{"compound": "H2O* dissociation to OH* and H* on the Rh(111) surface with 1.9 preadsorbed EtCp ligands per nm²", "system": "A = 1.57 nm²", "method": "RPBE//rev-vdW-DF2", "remark": "it binds differently on the clean surface; the clean surface's cell may differ in width", "energy of the transition state less that on the clean surface, both relative to the gas [eV]": 0.01}
{"compound": "SiH3Cl* dissociation into SiH2Cl* and H* on Si-terminated NiSi2(111) with 9.5 preadsorbed Cl atoms per nm²", "system": "A = 1.15 nm²", "method": "rev-vdW-DF2", "remark": "this method missed its lab check on clean surfaces' barriers; the surface itself rearranges; the layer rearranges into a higher form than its reference, and a lower one may exist; it binds differently on the clean surface", "energy of the transition state less that on the clean surface, both relative to the gas [eV]": 1.34}
{"compound": "AlCl3(ad) → AlCl2(ad) + Cl(ad) on Al/Ni-terminated NiAl(110) precovered with CO at 8.5 × 10¹⁴ cm⁻²", "system": "A = 0.94 nm²", "method": "RPBE//rev-vdW-DF2", "remark": "the barrier may be too high, as the path starts above the reactants' lowest state; the saddle has no imaginary mode on a rigid slab; it binds differently on the clean surface", "energy of the transition state less that on the clean surface, both relative to the gas [eV]": 2.16}
{"compound": "IrCl(CO)3* + H* → Ir(CO)3* + HCl* on Al/Ir-terminated IrAl(110) with 7.8 H·nm⁻² preadsorbed", "system": "A = 1.02 nm²", "method": "rev-vdW-DF2", "remark": "this method missed its lab check on clean surfaces' barriers; the layer rearranges into a higher form than its reference, and a lower one may exist; the clean surface's value is doubtful", "energy of the transition state less that on the clean surface, both relative to the gas [eV]": 0.38}
{"compound": "surface reaction SiH3CH3(a) → CH3(a) + SiH3(a) on Si-terminated Mo3Si(110) with I preadsorbed at 5.9 atoms nm⁻²", "system": "A = 1.35 nm²", "method": "RPBE//rev-vdW-DF2", "remark": "the layer rearranges into a higher form than its reference, and a lower one may exist; it binds differently on the clean surface", "energy of the transition state less that on the clean surface, both relative to the gas [eV]": 2.36}
{"compound": "surface reaction Nb(CH3)3Cl2(a) → Nb(CH3)2Cl2(a) + CH3(a) on Si-terminated NbSi2(10-12) with I preadsorbed at 5.2 atoms nm⁻²", "system": "A = 1.53 nm²", "method": "optB88-vdW//rev-vdW-DF2", "remark": "the same calculation in rev-vdW-DF2 missed its lab check on clean surfaces' barriers; the layer rearranges into a higher form than its reference, and a lower one may exist; it binds differently on the clean surface", "energy of the transition state less that on the clean surface, both relative to the gas [eV]": 3.06}
{"compound": "SiH2I2* dissociation into SiHI2* and H* on Si-terminated TaSi2(10-12) with 9.2 preadsorbed Cl atoms per nm²", "system": "A = 1.53 nm²", "method": "RPBE//rev-vdW-DF2", "remark": "the layer has a lower arrangement that the search missed; the surface itself rearranges; counts from the reactant's rearranged layer; the top may be too high, as its layer is in a higher form than the reactant's; may include a further rebuilding of the surface; the layer is metastable; it binds differently on the clean surface; the clean surface's value is doubtful", "energy of the transition state less that on the clean surface, both relative to the gas [eV]": 3.31}
{"compound": "reaction Co(iPr-amd)2* → Co(CH3CH(CH2)NC(CH3)NCH(CH3)CH3)(iPr-amd)* + H* on Co/Si-terminated CoSi(100) precovered with 3.8 I per nm²", "system": "1.56 nm² cell, iPr-amd: N,N'-diisopropylacetamidinate", "method": "optB88-vdW//rev-vdW-DF2", "remark": "the same calculation in rev-vdW-DF2 missed its lab check on clean surfaces' barriers; the barrier may be too high, as the path starts above the reactants' lowest state; the search may have missed a lower arrangement of the layer; the clean surface was searched harder than the layer; it binds differently on the clean surface", "energy of the transition state less that on the clean surface, both relative to the gas [eV]": 2.45}
{"compound": "reaction Ir(cod)(Cp)* → Ir(Cp)* + cod* on Ir(111) precovered with 1.2 (Cp) per nm²", "system": "1.61 nm² cell, cod: 1,5-cyclooctadiene", "method": "optB88-vdW//rev-vdW-DF2", "remark": "the same calculation in rev-vdW-DF2 missed its lab check on clean surfaces' barriers; a stray imaginary mode, so a lower structure may lie near; DFT didn't follow the whole path; it binds differently on the clean surface; the clean surface's value is doubtful", "energy of the transition state less that on the clean surface, both relative to the gas [eV]": 0.50}
{"compound": "surface reaction SiH2Cl2* → SiHCl2* + H* on silicon-terminated CoSi2(111) precovered with 0.7 iPr-dad/nm²", "system": "1.49 nm² cell, iPr-dad: 1,4-diisopropyl-1,4-diazabutadiene", "method": "optB88-vdW//rev-vdW-DF2", "remark": "the same calculation in rev-vdW-DF2 missed its lab check on clean surfaces' barriers; the saddle is mainly another motion than the bond's breaking; the clean surface's cell may differ in width; the clean surface's value is doubtful", "energy of the transition state less that on the clean surface, both relative to the gas [eV]": -0.08}
{"compound": "reaction Sc(Me-amd)Cp2* + H* → ScCp2* + HMe-amd* on Al/Sc-terminated Al3Sc(111) precovered with 6.9 H per nm²", "system": "2.03 nm² cell, HMe-amd: N,N'-dimethylacetamidine, Me-amd: N,N'-dimethylacetamidinate", "method": "rev-vdW-DF2", "remark": "this method missed its lab check on clean surfaces' barriers; the layer rearranges into a higher form than its reference, and a lower one may exist; the search may have missed a lower arrangement of the layer; only an estimate, as no saddle converged; the clean surface's cell may differ in width; the clean surface's value is doubtful", "energy of the transition state less that on the clean surface, both relative to the gas [eV]": 0.32}
{"compound": "the reaction Ru(CH2CHCH2)2(cod)* → Ru(CH2CHCH2)(CH2CCH2)(cod)* + H* on Ru(0001) precovered with 1.9 CH2CHCH2 per nm²", "system": "1.59 nm² cell, cod: 1,5-cyclooctadiene", "method": "rev-vdW-DF2", "remark": "this method missed its lab check on clean surfaces' barriers; it binds differently on the clean surface", "energy of the transition state less that on the clean surface, both relative to the gas [eV]": 0.58}
{"compound": "dissociation of adsorbed SiH3SiH2 into adsorbed SiH3 and SiH2 on the Ru/Si-terminated (110) surface of CsCl-structured RuSi bearing 8.2 Si atoms per nm²", "system": "A = 0.97 nm²", "method": "optB88-vdW//rev-vdW-DF2", "remark": "the same calculation in rev-vdW-DF2 missed its lab check on clean surfaces' barriers; the clean surface's value is doubtful", "energy of the transition state less that on the clean surface, both relative to the gas [eV]": 0.81}
{"compound": "Ti(CH3)Cl3* dissociation into Ti(CH3)Cl2* and Cl* on Al-terminated Al3Ti(110) with 17.1 preadsorbed H atoms per nm²", "system": "A = 1.4 nm²", "method": "optB88-vdW//rev-vdW-DF2", "remark": "the same calculation in rev-vdW-DF2 missed its lab check on clean surfaces' barriers; the search may have missed a lower arrangement of the layer; it binds differently on the clean surface", "energy of the transition state less that on the clean surface, both relative to the gas [eV]": 0.67}
{"compound": "H abstraction from SiH4* forming SiH3* and H* on Mo(321) functionalized with 1.8 acac per nm²", "system": "1.67 nm² cell, acac: acetylacetonate", "method": "rev-vdW-DF2", "remark": "this method missed its lab check on clean surfaces' barriers; the layer has a lower arrangement that the search missed; the clean surface's value is doubtful; the clean surface's cell may differ in width", "energy of the transition state less that on the clean surface, both relative to the gas [eV]": 0.52}
{"compound": "reaction Al(CH3)2Cl* → Al(CH3)2* + Cl* on Al-terminated RuAl(100) precovered with 1.9 dmbd per nm²", "system": "1.61 nm² cell, dmbd: 2,3-dimethylbutadiene", "method": "optB88-vdW//rev-vdW-DF2", "remark": "the same calculation in rev-vdW-DF2 missed its lab check on clean surfaces' barriers; the barrier may be too high, as the path starts above the reactants' lowest state; the saddle has no imaginary mode on a rigid slab; the clean surface's cell may differ in width", "energy of the transition state less that on the clean surface, both relative to the gas [eV]": 0.32}
{"compound": "reaction Ta((CH3)3CN)(N(CH3)2)* → Ta(N(CH3)2)* + (CH3)3CN* on Al-terminated Al3Ta(110) precovered with 17.2 Al per nm²", "system": "A = 1.4 nm²", "method": "rev-vdW-DF2", "remark": "this method missed its lab check on clean surfaces' barriers; the barrier may be too high, as the path starts above the reactants' lowest state; the saddle has no imaginary mode on a rigid slab; the surface itself rearranges; a lower path, on which other bonds change too, may exist", "energy of the transition state less that on the clean surface, both relative to the gas [eV]": -0.30}
{"compound": "the reaction Ti(N(CH3)2)2Cl2* → Ti(CH3NCH2)(N(CH3)2)Cl2* + H* on Si-terminated C54-TiSi2(111) precovered with 8.8 Cl per nm²", "system": "1.36 nm² cell", "method": "RPBE//rev-vdW-DF2", "remark": "the barrier may be too high, as the path starts above the reactants' lowest state; the surface itself rearranges; counts from the reactant's rearranged layer; the top may be too high, as its layer is in a higher form than the reactant's; the search may have missed a lower arrangement of the layer; may include a further rebuilding of the surface; it binds differently on the clean surface", "energy of the transition state less that on the clean surface, both relative to the gas [eV]": 1.14}
{"compound": "the reaction Ti(CH3)Cl3* → Ti(CH2)Cl3* + H* on Al-terminated γ-TiAl(110) precovered with 3.7 CH3CH(CH2)CH3 per nm²", "system": "1.37 nm² cell", "method": "rev-vdW-DF2", "remark": "this method missed its lab check on clean surfaces' barriers; the barrier may be too high, as the path starts above the reactants' lowest state; the surface itself rearranges; the layer rearranges into a higher form than its reference, and a lower one may exist; may include a further rebuilding of the surface", "energy of the transition state less that on the clean surface, both relative to the gas [eV]": 1.04}
{"compound": "reaction NiCl2* + Si* → NiCl* + SiCl* on Ni-terminated δ-Ni2Si(100) (axes b < a < c) precovered with 13.4 Si per nm²", "system": "A = 1.05 nm²", "method": "RPBE//rev-vdW-DF2", "remark": "the clean surface's value is doubtful; the barrier may be too low, as DFT didn't follow the whole path", "energy of the transition state less that on the clean surface, both relative to the gas [eV]": 0.85}
{"compound": "the reaction Ni(dmap)2* → Ni(CH3N(CH3)CHCH(CH3)O)(dmap)* + H* on Ni/Si-terminated NiSi(111) precovered with 2.6 N(CH3)2 per nm²", "system": "1.54 nm² cell, dmap: 1-dimethylamino-2-propoxide", "method": "optB88-vdW//rev-vdW-DF2", "remark": "the same calculation in rev-vdW-DF2 missed its lab check on clean surfaces' barriers; the layer rearranges into a higher form than its reference, and a lower one may exist; the clean surface was searched harder than the layer", "energy of the transition state less that on the clean surface, both relative to the gas [eV]": 1.83}
{"compound": "reaction Mo((CH3)3CN)2(N(CH3)2)2* + H* → Mo((CH3)3CN)2(N(CH3)2)* + HN(CH3)2* on Si-terminated tetragonal MoSi2(112) precovered with 4.8 H per nm²", "system": "A = 1.65 nm²", "method": "r²SCAN+rVV10//rev-vdW-DF2", "remark": "the same calculation in rev-vdW-DF2 missed its lab check on clean surfaces' barriers; the surface itself rearranges; the clean surface's cell may differ in width", "energy of the transition state less that on the clean surface, both relative to the gas [eV]": -0.04}